Simulation summary

CuAu-ordered AlAs2Ga / PBEsol / lowest ω_opt(Γ) (< 0 if imaginary): 80.96 cm⁻¹ / direction-averaged lattice contribution to the thermal conductivity at room temperature: 35.25 W/(m K) / lattice contribution to the thermal conductivity normal to the c axis at room temperature: 37.61 W/(m K) / direction-averaged lattice contribution to the thermal conductivity at room temperature with every element isotopically pure: 35.70 W/(m K); vs observed: Al0.5Ga0.5As (alloy, F-43m): thermal conductivity = 11 W/(m K) (alloy)
wurtz-stannite CdCu2S4Si, at 7.5 GPa / r²SCAN / lowest ω_opt(Γ) (< 0 if imaginary): 41.77 cm⁻¹ / ε∞ (isotropic average): 6.835 / zero-frequency electronic refractive index (directional average): 2.614
Mg3STe2 (P-3m1, no. 164), +1% biaxial strain in the (10-10) plane / PBEsol / lowest ω_opt(Γ) (< 0 if imaginary): 63.66 cm⁻¹
BeCd4SSe4 (Imm2) / r²SCAN / lowest ω_opt(Γ) (< 0 if imaginary): 32.12 cm⁻¹
AlGa2Te3 (C2/m, no. 12), -1.2% uniaxial strain along [010] / r2SCAN+D3(BJ) / lowest ω_opt(Γ) (< 0 if imaginary): 42.55 cm⁻¹
Al2Co2Si (P-3m1, no. 164), -1% uniaxial strain along [0001] / HSE06 / lowest ω_opt(Γ) (< 0 if imaginary): 244.9 cm⁻¹
CN2VW2 (C2, no. 5), at 10 GPa / PBEsol / lowest ω_opt(Γ) (< 0 if imaginary): 232.9 cm⁻¹
NaAuSrSe2 (P2/c) / MACE-MPA-0 (machine-learned potential) / lowest ω_opt(Γ) (< 0 if imaginary): 40.58 cm⁻¹